Computed values

## dimer-reconstructed Si0.5Ge0.5(100) bearing OH on Si and H on Ge in all dimers, in an alternating left-right pattern along the row, surface Ge atom (bonded to H and 2 Ge, and to In of the adsorbate; 1.3 Å below the adsorbate-free surface's top heavy atom) beside reacted InMe3 (split into C2H6In (on Ge and O) and CH3 (on Si)), coverage 0.82 per nm²
PBEsol ΔSCF on r²SCAN+rVV10 geometries results
remark: its lab check passed, but had no case like this; one random arrangement of the alloy; a 3p hole stands in for the 3d one; other products may be lower
Ge 3d5/2 core-level binding energy (CLBE, from the surface's pre-adsorption vacuum level, aligned to one measured peak): 33.39 eV
Ge 3d5/2 BE shift from the substrate signal: 0.02 eV

## unpassivated germanium (100) in the p(2×2) tilted-dimer structure, surface Ge atom (bonded to 3 Ge, and to C of the adsorbate; 0.4 Å below the adsorbate-free surface's top heavy atom) beside reacted GaMe3 (split into C2H6Ga (on Ge) and CH3 (on Ge)), coverage 0.78 per nm²
r²SCAN ΔSCF on r²SCAN+rVV10 geometries results
remark: its lab check passed, but had no case like this; a 3p hole stands in for the 3d one; other products may be lower
Ge 3d5/2 core-level binding energy (CLBE, from the surface's pre-adsorption vacuum level, aligned to one measured peak): 33.76 eV
Ge 3d5/2 BE shift from the substrate signal: -0.04 eV
initial-state part of BE(Ge 3d5/2) − BE(substrate Ge 3d5/2): -0.19 eV
Ge 3d5/2 XPS shift due to final-state effects, measured from the substrate's own peak: 0.15 eV